According to HSE06 hybrid DFT, a pair made of an oxygen monovacancy and an indium atom occupying a hafnium lattice site in monoclinic hafnium oxide in P2_1/c, #14 (O site type: 3 × Hf at mean 2.08 Å, spin polarization 1 μB at q = +2 and 0 μB at q = +1) (remark: the host also self-traps holes; such energies were too low in their lab check) has an E_abs for hole photoemission to the valence band from q = +2 (vertical) of 1.60 eV.